Calculations on the reaction Ru(Me-amd)2(CO)2* → Ru(Me-amd)(CO)2* + Me-amd* on Ru(0001) precovered with 5.7 NH per nm² (1.59 nm² cell, Me-amd: N,N'-dimethylacetamidinate) with harmonic transition-state theory on rev-vdW-DF2 (remark: this method missed its lab check on clean surfaces' barriers; may be too fast, as any rise to the separated fragments isn't counted) yield a log10 of the forward rate constant in s⁻¹ at 200 °C of 6.6, a log10 of the forward rate constant in s⁻¹ at 300 °C of 7.8, a log10 of the forward rate constant in s⁻¹ at 400 °C of 8.6 and a base-10 logarithm of the reaction probability per incident gas molecule at 300 °C, if not blocked by the layer of 0.0.
Calculations on the CH3OH* → CH3* + OH* step on acac-precovered Ir(211) (1.6 acac nm⁻²) (1.82 nm² cell, acac: acetylacetonate) with harmonic transition-state theory on rev-vdW-DF2 (remark: this method missed its lab check on clean surfaces' barriers; the layer has a lower arrangement that the search missed; the barrier may be too high, as the path starts above the reactants' lowest state; the search may have missed a lower arrangement of the layer) yield a log10 of the forward rate constant in s⁻¹ at 200 °C of -4.9, a log10 of the forward rate constant in s⁻¹ at 300 °C of -1.7, a log10 of the forward rate constant in s⁻¹ at 400 °C of 0.5, a log10 kb (s⁻¹ per site, unit coverages) at 300 °C of -10.4 and a base-10 logarithm of the reaction probability per incident gas molecule at 300 °C, if not blocked by the layer of -9.6.
Calculations on HCOOH* dissociation to CHOH* and O* on the Rh(111) surface with 1.9 preadsorbed EtCp ligands per nm² (1.57 nm² cell) with harmonic transition-state theory on rev-vdW-DF2 (remark: this method missed its lab check on clean surfaces' barriers) yield a log10 of the forward rate constant in s⁻¹ at 200 °C of 3.3, a log10 of the forward rate constant in s⁻¹ at 300 °C of 4.9, a log10 of the forward rate constant in s⁻¹ at 400 °C of 6.0 and a log10 kb (s⁻¹ per site, unit coverages) at 300 °C of 7.0.